PBEsol run on Ga/F co-substituted polar orthorhombic ZrO2, Ga at 3.12% of the cation sublattice and F at 1.56% of the anion sublattice, stress-free, one quasi-random Zr31GaO63F cell, uniform polarization reversal with oxygen crossing the cation planes, through Pbcm (remark: the same calculation in r2SCAN+rVV10 missed its lab check; real films switch at far lower fields) finished: ideal coercive field from the steepest point of the switching energy profile, forward = 13.0 MV/cm, Ec (intrinsic, max. path slope, backward) = 13.0 MV/cm
PBEsol run on Al-doped polar orthorhombic ZrO2 (Pca2₁) with Al on 6.25% of cation sites and charge-compensating vacancies on 1.56% of O sites, (001) film at -2% biaxial strain, one quasi-random Zr30Al2O63 cell, uniform polarization reversal through the tetragonal structure (remark: the same calculation in r2SCAN+rVV10 missed its lab check; real films switch at far lower fields) finished: ideal coercive field from the steepest point of the switching energy profile, forward = 10.7 MV/cm, Ec (intrinsic, max. path slope, backward) = 7.3 MV/cm